Calculated properties

Crystal & Symmetry & Case & Method & Remark & Result \\
\hline
diffusion of the interstitial H along the coincidence interface of RhAl(110) with O-terminated α-quartz SiO2(0001) & - & matched at 10:6 surface cells, rotated by 0°, SiO2 strained by 0.9% and -1.1% & RPBE & the same calculation in r2SCAN missed its lab check; an idealized interface; metastable, as the host can rebuild around the defect & segregation energy relative to the same defect in bulk RhAl (negative = favourable) -1.82 eV \\
low-cristobalite SiO$_2$ (101) facet terminated by single silanols at 4.9/nm² & - & Cl atom (in Cl3HOTa; bonded to Ta; Cl-Ta 2.38 Å; one of 2 alike) of the adsorbed product of the step O-TaCl4* + H2O → O-TaCl3(OH)* + HCl (earlier: TaCl5 binds at O-H and loses Cl as HCl), coverage 0.61 per nm² & r²SCAN ΔSCF on r²SCAN+rVV10 geometries & not checked against measurements; the product may have lower forms & Cl 2p3/2 core-level shift vs. the mean of the 5 Cl atoms bonded to Ta in gas-phase TaCl$_5$ -1.21 eV; initial-state effect on the chlorine 2p3/2 binding-energy shift with respect to Cl bound to Ta in gas-phase TaCl$_5$, an average over 5 such atoms -0.78 eV; final-state component of the Cl 2p3/2 core-level shift (CLS) vs. Cl bonded to Ta in gas-phase TaCl$_5$, mean of 5 such atoms -0.43 eV \\
wurtzite aluminium nitride & P6$_3$mc & complex of a substitutional Sc impurity at the Al site and the N vacancy, charge -1, spin 1, about Cs symmetry, nucleus: Al with 4 N at 1.86 to 1.90 Å, 5.3 Å from the atom with the most spin, mean of 2 alike & HSE & - & quadrupole coupling constant C$_Q$(²⁷Al) 2.25 MHz; asymmetry of the EFG tensor 0.83; spin density integrated over the atom's Voronoi cell 0.010 electrons; spin-up minus spin-down s occupation in the atom's PAW sphere 0.003 electrons; p-orbital spin population in the atom's PAW sphere 0.004 electrons; d contribution to the site's PAW-sphere spin magnetisation 0.001 electrons \\
amorphous Si$_3$N$_4$ with surface NH$_2$ (4.3 nm⁻²) and NH (4.3 nm⁻²) & - & band of the Si-N stretch of NH bonded to Hf and Si (one mode per cell) at the reacting site after the step N-H* + Hf(NMe2)4 → N-Hf(NMe2)3* + HNMe2, 1.2 nm² cell & rev-vdW-DF2 & not checked against measurements; one small patch, and a learned potential made the glass; the product may have lower forms & out-of-plane IR intensity per cell 67 km/mol \\
the reaction SiH2Cl2* → SiH2Cl* + Cl* on Si-terminated tetragonal WSi2(112) precovered with 18.5 W per nm² & - & 1.24 nm² cell & r²SCAN+rVV10//rev-vdW-DF2 & the same calculation in rev-vdW-DF2 missed its lab check on clean surfaces' barriers; the layer is metastable; only an estimate, as no saddle converged; further bonds break past the saddle & transition-state level on the energy profile, with the gas-phase reactant as zero -4.26 eV \\
iPr-amd adsorbed on Al/Cu-terminated θ-CuAl2(101) & - & iPr-amd: N,N'-diisopropylacetamidinate & rev-vdW-DF2 & this method missed its lab check & formation energy relative to CH$_4$(g), NH$_3$(g) and H$_2$(g) 5.11 eV \\
OOH adsorbed on PF$_3$-precovered Mo(110) with 3.6 PF$_3$ per nm² & - & 1.12 nm² cell & r²SCAN+rVV10//rev-vdW-DF2 & the same calculation in rev-vdW-DF2 missed its lab check on clean surfaces; only a state on top of the layer, and a chemisorbed one may have been missed & E$_f$ (vs. H$_2$O(g), H$_2$(g)) 4.87 eV \\
zinc-blende Si$_{0.5}$Ge$_{0.5}$ & F$\bar{4}$3m & interstitial Zn, an ordered alloy, charge +1, spin 1/2, about Td symmetry, nucleus: Ge with 4 Si at 2.40 Å, 4.81 Å from the atom with the most spin, mean of 4 alike & HSE & the isotropic part lacks core polarization & ⁷³Ge isotropic HF parameter a -3.51 MHz; uniaxial part (A∥ − A$_{iso}$)/2 of the Ge-73 hyperfine tensor -0.07 MHz \\
monoclinic ZrO2 & P21/c & Te on O's site, charge +2, on the O site with 3 Zr at 2.05 to 2.16 Å & r²SCAN & - & Bader effective charge of an individual O atom at a distance of 4.6 Å from the defect center -1.33 e \\
orthorhombic Hf0.5Zr0.5O2(100) on amorphous SiO2 & - & O vacancy with added F (charge -1; 0.7 Å into the orthorhombic Hf0.5Zr0.5O2 from the interface; nearest its centre are F at 0.0 Å, Hf at 2.1 Å and Zr at 2.2 Å) in a stack & PBEsol on HSE06 geometries & atoms' shifts narrowly missed their lab check; one small model of the interface; the alloy is an ordered stand-in & defect-induced Hf 4f BE shift in the initial-state approximation (one atom, 2.1 Å from the defect center) 0.27 eV; defect-induced Zr 3d BE shift in the initial-state approximation (one atom, 2.2 Å from the defect center) -0.65 eV; defect-induced chemical shift of the oxygen 1s binding energy (initial state, one atom, lower-valued of 2 environments at 2.6 Å from the defect centre) -0.27 eV; defect-induced initial-state O 1s binding-energy shift for one atom 2.6 Å from the defect center (higher-valued of 2 site types at that distance) -0.10 eV; defect-induced chemical shift of the oxygen 1s binding energy (initial state, one atom, lower-valued of 2 environments at 2.7 Å from the defect centre) -0.13 eV; defect-induced initial-state O 1s binding-energy shift for one atom 2.7 Å from the defect center (higher-valued of 2 site types at that distance) -0.06 eV \\
WF$_6$ on GaN(0001) carrying F at a 3:4 ratio to the top Ga atoms & - & coverage 0.95 per nm², intact & rev-vdW-DF2//r²SCAN+rVV10 & not checked against measurements; the slab has an unscreened polarization field; a bond of the surface opens & E$_{ad}$ (negative values indicate attraction to the surface) -0.69 eV \\
C replacing O, plus added F, near the interface of an amorphous HfO$_2$ layer on amorphous InGaZnO$_4$ & - & 0.9 Å into the amorphous InGaZnO4 from interface 1 & TASK & one site in one model; the glass itself may hold the carrier; includes a wider rearrangement of the stack; an unsure charge correction; the same calculation in HSE06 missed its lab check & trap energy E$_T$ − E$_V$ for the +5/+3 transition, with respect to the a-InGaZnO$_4$ valence band 2.45 eV \\
c-boron nitride & - & complex of a substitutional Mg impurity at the B site and interstitial H, charge +1, spin 1/2, about Cs symmetry, nucleus: B with 4 N at 1.52 to 1.57 Å, 1.52 Å from the atom with the most spin & DD-PBE0 on HSE06 geometries & probably depends on the cell's size & a$_{iso}$(¹¹B) -14.5 MHz; ¹¹B anisotropic hyperfine constant b (A∥ = a + 2b) -1.10 MHz; ¹¹B quadrupolar coupling constant C$_Q$ 0.31 MHz; spin density integrated over the atom's Voronoi cell -0.004 electrons \\
oxygen vacancy with incorporated nitrogen near the interface between amorphous HfO$_2$ and the amorphous In$_2$O$_3$ beneath it & - & 5.4 Å into the amorphous HfO2 from interface 1 & TASK & one site in one model; a metastable level in HSE06; the defect moves or rebonds away from this site; includes a wider rearrangement of the stack; the same calculation in HSE06 missed its lab check & trap energy E$_T$ − E$_V$ for the +2/+1 transition, with respect to the a-In$_2$O$_3$ valence band 0.79 eV; trap energy E$_T$ − E$_V$ for the +1/0 transition, with respect to the a-In$_2$O$_3$ valence band 1.58 eV \\
interfacial P replacing Ni in the CSL-matched interface of NiAl(110) with a two-layer graphene stack & - & one solute atom per 1.04 nm², matched at 9:20 surface cells, rotated by 30°, graphene strained by 0.8% and -1.2% & rev-vdW-DF2 & the same calculation in r2SCAN missed its lab check; an idealized interface, with no sites tried inside the graphene & free-surface minus interface segregation energy per solute atom (Rice-Wang, negative = embrittling), with the solute on the NiAl fracture surface -0.03 eV \\
wurtzite-type ZnS with cadmium substituted on 16.7% of the cation sites & - & stress-free, one quasi-random Zn40Cd8S48 cell & r²SCAN+rVV10 & not checked against measurements & ε$_⊥$(0) relative to c at fixed strain 8.33; static dielectric constant parallel to c at constant strain, ε$_∥$^S 8.82; optical dielectric constant normal to the c-axis 5.42; extraordinary component of the high-frequency dielectric tensor, E ∥ c 5.53 \\
amorphous ternary oxide containing indium and gallium in a mole ratio of 2 to 1 & - & O atom (bonded to 2 In and 2 Ga at 1.93 to 2.20 Å), defect-free, quenched sample 5 & LAK on r²SCAN geometries & such values missed their lab check; a learned potential made the glass & ¹⁷O quadrupole coupling C_Q (eQV_zz/h) 1.38 MHz \\
orthorhombic ordered Mg$_{0.5}$Zn$_{0.5}$O & Pmc2$_1$ & substitutional Sn impurity at the Mg site, an ordered alloy & r²SCAN with HSE06 band edges & an unsure finite-size correction; a charge may not be stable; the host's gap may be too narrow & (+/2+) defect level above the top of the valence band 2.71 eV; (+/2+) defect level below the bottom of the conduction band 1.15 eV \\
gas-phase dissociative ionization e⁻ + Ge(hmds)2 → Ge(hmds)⁺ + hmds + 2 e⁻ & - & hmds: bis(trimethylsilyl)amido & ωB97M-V//ωB97X-D3(BJ) & not checked against measurements & thermodynamic energy threshold E$_{thr}$ at 0 K 9.23 eV \\
gas-phase ion-pair formation e⁻ + CoCp(vtms) → CoCp⁻ + SiMe3(vinyl)⁺ + e⁻ & - & vtms: vinyltrimethylsilane & r²SCAN-D4//ωB97X-D3(BJ) & not checked against measurements; a structure keeps a stray imaginary mode & thermodynamic energy threshold E$_{thr}$ at 0 K 10.12 eV \\
wurtzite-phase Al$_{0.67}$Sc$_{0.33}$N(0001) layer between two molybdenum (110) contacts held at the same potential & - & 8 cation planes thick, ordered alloy with zigzag chains of the rarer cation, bcc Mo strained to fit the film, single domain, with Mg in place of all the outermost cations at its top interface, polarized toward the top interface & r²SCAN+rVV10 & not checked against measurements; an interface reacted & out-of-plane E-field in the film (negative if depolarizing) 1.1 MV/cm \\
α-PbO$_2$-like TiO$_2$ with 1 Ti → Sr and 1 O vacancy per 12-formula-unit cell & - & lowest arrangement found, stress-free, space group P1 & r²SCAN+rVV10 & not checked against measurements; the α-PbO2-type cell is partly reconstructed; the α-PbO2-type cell's phonons weren't tested & average Ti bond length 1.917 angstrom; effective coordination number (ECoN) of Ti 5; average Sr bond length 2.542 angstrom; effective coordination number (ECoN) of Sr 7.5 \\
amorphous In-Ga oxide (In:Ga = 1:2) & - & O vacancy with one H 3.7 Å away (charge 0; as H on metal; the missing O was bonded to 3 Ga; the metals nearest to the vacant site are Ga at 1.8 Å, Ga at 1.9 Å, In at 2.7 Å, Ga at 2.9 Å and Ga at 3.8 Å) & HSE06 on r²SCAN geometries & not checked against measurements; a learned potential made the glass; this form is never the stable one in HSE06 & standard deviation of the complete electron paramagnetic resonance line shape from hyperfine coupling to indium, gallium and hydrogen nuclei 108.4 mT; rms width of the whole ESR spectrum from In, Ga and H hyperfine coupling with the dominant nucleus omitted 17.1 mT; spin delocalization (participation ratio, fraction of the ~180-atom cell) 0.029 \\
a-InGaZnO$_4$ with 6.9 surface OH sites per nm² & - & gain peak (mostly the antisymmetric C-H stretch of CH3 bonded to Sn) in the infrared difference spectrum (after less before, reacting groups only, field normal to the surface, 20 cm-1 line width) of the step O-SnMe3* + H2O → O-SnMe2(OH)* + CH4 (earlier: SnMe4 binds at O-H and loses Me as CH4), 1.2 nm² cell & r²SCAN+rVV10 & not checked against measurements; one small patch, and a learned potential made the glass; the product may have lower forms & ΔI$_{IR}$ gained per cell (equal-height single line) 1.0 km/mol \\
bare (110)-oriented tantalum surface & - & Cl atom (bonded to 3 Ta of the surface) of reacted TaCl5 (split into Cl3Ta (on Ta) and 2 × Cl (on Ta)), coverage 0.81 per nm² & r²SCAN+rVV10 & other products may be lower & shortest Cl(adsorbate)–Ta(surface) bond length 2.55 angstrom; d$_{max}$(Cl–Ta_surf) 2.58 angstrom; vertical distance above the highest heavy atom of the adsorbate-free surface 1.9 angstrom \\
hexagonal AlTi$_2$N & P6$_3$/mmc & Ag diffusion via vacancies, on Al's site, paired with a vacancy of Al & r²SCAN & this method missed its lab check; diffusion in real samples may be far faster & diffusion activation energy at the equilibrium vacancy concentration, bulk Al reference 4.05 eV \\
Mo3Si & Pm-3n & dissolved Ge, rich limits set by the pure elements or spontaneous vacancies, ignoring other compounds & optB86b-vdW on r²SCAN geometries & not checked against measurements; this route is in doubt & activation energy for interstitial diffusion at equilibrium under Mo-rich conditions, referenced to the most stable site 7.89 eV; activation energy for interstitial diffusion at equilibrium under Si-rich conditions, referenced to the most stable site 6.67 eV \\
amorphous ternary oxide containing indium and gallium in a mole ratio of 1 to 5 & - & O atom (bonded to 1 In and 2 Ga; 2.89 Å from the defect) at interstitial H (charge -1; as H on metal; nearest metals Ga at 1.5 Å, In at 2.2 Å, Ga at 2.7 Å, Ga at 3.1 Å and Ga at 3.2 Å) & r²SCAN & not checked against measurements; a learned potential made the glass; usually not the lowest form at this charge; without the cell's charged background, about 0.2 eV higher per unit of positive charge; with the core hole its sign may differ & initial-state O 1s core-level shift (CLS) from the mean O binding energy in the defect-free film -0.31 eV; O 1s binding energy shift in the initial-state approximation, relative to the same atom without the defect -0.23 eV \\
Y–Ge co-doped polar o-phase HfO$_2$ (Pca2_1) with Y on 12.5% and Ge on 6.25% of cation sites, compensated by vacancies on 3.12% of O sites & - & stress-free, one quasi-random Hf26Y4Ge2O62 cell, single domain, axis 1 the long one and 3 along the polarization as counted from fluorite & LDA & not checked against measurements & elastic stiffness constant C$_{11}$ 354 GPa; elastic stiffness constant C$_{22}$ 383 GPa; elastic stiffness constant C$_{33}$ 352 GPa; elastic stiffness constant C$_{23}$ 125 GPa; elastic stiffness constant C$_{13}$ 104 GPa; elastic stiffness constant C$_{12}$ 141 GPa \\
the gas-phase insertion Pt(MeCp)(CH3)3 + SiHCl → Pt(SiHClCH3)(MeCp)(CH3)2 & - & - & ωB97X-D3(BJ) & - & distance in the product between the formerly bonded Pt and C atoms 3.45 angstrom; Mayer bond index for the cleaved Pt-C bond in the product 0.00; r_Pt–Si (new bond, product geometry) 2.27 angstrom; BO_Mayer(Pt–Si) of the new bond in the product 0.91; r_Si–C (new bond, product geometry) 1.86 angstrom; BO_Mayer(Si–C) of the new bond in the product 1.13 \\
diamond(111), with one H on each top C atom & - & band of the torsion of CH3 bonded to N (the higher in wavenumber of 2 such; 3 modes per cell) at the reacting site after the step C-H* + Hf(NMe2)4 → C-Hf(NMe2)3* + HNMe2, 0.9 nm² cell & GGA-PBEsol & not checked against measurements; the product may have lower forms; rough, from few k-points & IR intensity per cell summed over both in-plane directions 29 km/mol \\
initially clean Si(111)-(2×2) adatom–rest-atom surface after adsorption of 3.9 I atoms per nm² & - & removal of one surface atom as SiI(g), 1.53 nm² cell & r²SCAN+rVV10 & not checked against measurements; a rebuilt layer, which a real surface needn't reach; an upper bound & ΔE$_{rem}$ (minimum over sites found, any ligands supplied by the surface) 4.71 eV \\